| formula | symmetry | case | functional | remark | result |
|---|---|---|---|---|---|
| NH2NH on Rh(111) with 1.3 hfac nm⁻² preadsorbed | - | 1.57 nm² cell, hfac: hexafluoroacetylacetonate | optB88-vdW//rev-vdW-DF2 | the same calculation in rev-vdW-DF2 missed its lab check on clean surfaces | formation energy referenced to gas-phase NH3 and H2 0.11 eV |
| polar orthorhombic (Pca21) HfO2 with Y on 3.12% of the cation sites and H on 1.56% of the anion sites | - | fully relaxed, one Hf31YO63H SQS, uniform switching through the tetragonal P4_2/nmc structure | HSE06 on r2SCAN+rVV10 geometries | - | calculated E_g (at the transition state) 6.16 eV |
| (-111) surface of monoclinic HfO2, hydroxylated with 2.3 terminal and 2.3 bridging OH plus 2.3 H2O per nm² | - | reaction O-H* + BCl3 → O-BCl2* + HCl (first ligand exchange), simulation box cross-sectional area: 1.31 nm2 | rev-vdW-DF2//r2SCAN+rVV10 | r2SCAN+rVV10 missed its lab check on barriers; a lower path may exist; other bonds change too | E_act (adsorbed reactants → TS) 1.14 eV; TS energy relative to isolated reactants -0.83 eV |
| zinc-blende CdS | F-43m | Bi on Cd's site, with the pure elements as reservoirs | HSE06 | not checked against measurements | formation energy ΔE_f with the Fermi level at the center of the bandgap 1.34 eV; lowest-formation-energy charge state at midgap 1 e; defect formation energy ΔH_D,q (q = +1, E_F = E_V) 0.28 eV |
| Al3Zr | I4/mmm | free-standing 0.47 nm diameter [100] nanowire, D023 structure, 4 atoms per repeat, as Al3Zr, 300 K, current along the wire | r2SCAN | not checked against measurements; magnetic here, unlike the bulk, perhaps spuriously; functionals differ widely on its moments | G_ball 1.13 G₀; specific ballistic conductance G_b/A 0.508 ×10¹⁵ S/m²; conductance per unit cross section relative to bulk in the ballistic limit 1.17; σ/σ_bulk in the constant relaxation time approximation with τ = τ_bulk 0.652; relative contribution of the majority spin channel to the total ballistic conductance 56 % |
| perovskite BaZrO3:La,N (1 La_Ba + 1 N_O per 8 f.u.) | - | lowest-energy configuration found, zero stress, space group P1, pseudocubic axes a ≤ b ≤ c, single-domain response at 0 K and constant strain | PBEsol | the same calculation in r2SCAN+rVV10 missed its lab check; a very soft mode makes the permittivity uncertain along one axis; functionals disagree on whether it's polar; the cell is polar, so this may be a frozen ferroelectric's response | mean static dielectric constant ε_0 56.7; static dielectric constant along a 59.1; b-axis static k value 60.9; c-axis static dielectric constant 50.1 |
| Ge(111), H-capped at every top Ge atom, with Br in place of 2.4 H per nm² | - | reaction H(surface) + 1/2 Br2(g) → Br(surface) + 1/2 H2(g), periodic surface cell, 1.25 nm² in area | HSE06//r2SCAN+rVV10 | r2SCAN+rVV10 missed its lab check on metals | mean energy change of the reaction on going from zero to this coverage -1.24 eV |
| MgO | Fm-3m | Sc on Mg's site next to interstitial H, charge +1, spin 1/2, about C3v symmetry, nucleus: Sc with 1 H at 1.93 Å and 6 O at 2.11 to 2.13 Å, part of the defect, 1.93 Å from the atom with the most spin | HSE06 | transition-metal guests' couplings missed their lab check; this charge is never the stable one | isotropic component of the ⁴⁵Sc hyperfine interaction -11.1 MHz; axial anisotropic part b of the scandium-45 hyperfine tensor (A∥ = a + 2b) 7.63 MHz |